Computed values

Task: estimate the DFT-HSE06 result for Nb-site Sn in NbPO5 in P4/nmm, tetragonal (1/4 substitution) (remark: doubtful: it includes the strain energy of another functional's geometry).
Answer: substitution energy 6.89 eV

Task: estimate the DFT-PBEsol result for a neutral Ga vacancy defect (next to 2 Ga and 4 Zn) in Ga5Zn3 in R-3m, rhombohedral (32-atom host supercell).
Answer: density of states within about 0.4 eV of the Fermi level 0.353 states/eV per atom

Q: What does DFT-HSE06 give for a (001)-oriented ZrZn2Ge2 surface in Cmcm, orthorhombic (slab thickness = 9.5 Å) (remark: doubtful: it includes the strain energy of another functional's geometry)?
A: The surface energy is 1.33 J/m².

Q: What does DFT-PBEsol give for SrScAs in P4/nmm?
A: The calculated band gap is 0.00 eV.

Task: estimate the r²SCAN+D3(BJ) result for a neutral C interstitial in CuN3C3H4Cl in P-1, triclinic (relative to the pure elements, supercell of 24 atoms).
Answer: defect formation energy 3.39 eV

Q: What does PET-OMat-S (machine-learned potential) give for a (010)-oriented Bi3Sn2Au4 surface in C2/m, monoclinic (slab thickness = 8.4 Å)?
A: The surface energy is 0.42 J/m².

Task: estimate the DFT-r2SCAN result for In substituting for Al (next to 9 Al and 3 Ni) in NiAl in P-3m1 (1 in 27) (remark: doubtful).
Answer: spin polarisation near the Fermi level -38.35 % and largest spin moment on one atom 0.898 μB

Task: estimate the DFT-PBEsol result for the (001) surface of SnGe2 in Cmcm (3.4 Å film, hydrogen-capped).
Answer: electron affinity 4.21 eV

Task: estimate the DFT-PBEsol result for a neutral Fe vacancy defect (site 1 of 3) in NiFe5B6 in Amm2, orthorhombic (36-atom host supercell).
Answer: density of states within about 0.4 eV of the Fermi level 0.653 states/eV per atom, spin polarisation near the Fermi level -32.71 %, net spin moment of the cell 10.84 μB and largest spin moment on one atom 1.129 μB

Q: What does PBEsol+SOC give for a (110)-oriented Al2MnTi surface in P4/mmm, tetragonal (slab thickness = 3.9 Å)?
A: The net moment is 0.94 μB per atom.

Q: What does vdW-DF-cx give for a (10-10)-oriented PdY2As2 surface in P63mc, hexagonal (slab thickness = 14.7 Å)?
A: The calculated band gap is 0.00 eV.

Task: estimate the DFT-HSE06 result for vanadium-site In in Rh3V in Pm-3m, cubic (1/8 substitution).
Answer: density of states within about 0.4 eV of the Fermi level 0.418 states/eV per atom

Task: estimate the rev-vdW-DF2 result for the (110) surface of Hf2NbCN2 in I4mm (11.2 Å film) (remark: doubtful: it includes the strain energy of another functional's geometry).
Answer: surface energy 1.88 J/m²

Q: What does DFT-r2SCAN give for a (101)-oriented Al4Mo2Sc surface in I4/mmm, tetragonal (slab thickness = 16.5 Å)?
A: The work function is 4.60 eV.

Q: What does rVV10 give for Al-site Hg (next to 1 Cl) in ordered AlTeCl0.5I0.5 in Cm, monoclinic (1/12 substitution) (remark: doubtful)?
A: The substitution energy is 2.68 eV.

Task: estimate the DFT-r2SCAN result for a (100)-oriented Sn2Au3 surface in Fdd2, orthorhombic (slab thickness = 8.6 Å).
Answer: work function 4.51 eV

Task: estimate the PBEsol+DMFT result for the (010) surface of CrMoAs2 in Pmc21 (12.5 Å film).
Answer: largest lasting moment of a d shell in the paramagnet 1.143 μB, largest instantaneous moment of a d shell 2.279 μB and mass enhancement of the quasiparticles 1.646

Task: estimate the r²SCAN+D3(BJ)+SOC result for Ti-site Au in AlTi3C in C2/m, monoclinic (1/21 substitution).
Answer: density of states within about 0.4 eV of the Fermi level 0.641 states/eV per atom

Q: What does DFT-HSE06 give for a (110)-oriented Al5Ir4Nb surface in P4/mmm, tetragonal (slab thickness = 6.3 Å)?
A: The calculated band gap is 0.00 eV.

Task: estimate the DFT-PBEsol result for a neutral Hf interstitial in Li2CaHfF8 in I-4 (24-atom cell).
Answer: net spin moment of the cell 2 μB and largest spin moment on one atom 0.272 μB

Q: What does HISS give for Co6Ru3In2MgC3 in C2/m, monoclinic?
A: The calculated band gap is 0.00 eV.

Q: What does MS0 give for S-site Sb in chalcopyrite AlAgS2 in I-42d, tetragonal (1/16 substitution)?
A: The net spin moment of the cell is 0.998 μB and the largest spin moment on one atom is 0.223 μB.

Q: What does BEEF-vdW give for a (101)-oriented Rh2W surface in I41/amd, tetragonal (slab thickness = 7.6 Å)?
A: The calculated band gap is 0.00 eV.

Q: What does DFT-PBEsol give for Zr16Zn15Cu in Fm-3m?
A: The density of states within about 0.4 eV of the Fermi level is 0.602 states/eV per atom.